DFT results

formula & space group & method & remark & mixing energy relative to BrCl and BrI in the Cmcm structure [meV per atom] \\
\hline
Br4ICl3 & Imm2, orthorhombic & HSE06+D3(BJ) & doubtful: it includes the strain energy of another functional's geometry & -17.89 \\
Br2ICl & C2/m, monoclinic & PBEsol+D3(BJ) & doubtful: it includes the strain energy of another functional's geometry & -11.69 \\